Computed values

Si₄₀O₇₀ model of amorphous SiOₓ with x = 1.75, one triplet O2 molecule | transition-state theory on rev-vdW-DF2 on r2SCAN+rVV10 geometries (remark: not checked against measurements; the glass is a bond-switching model; the search can miss sites where the gas takes an electron or reacts; may hold only below about 10^5 Pa; uncertain by an order of magnitude or more; a real film may be far more permeable) | log10 permeability in mol/(m s Pa) at 25 °C (dilute-gas limit, median of 5 cells): -30.1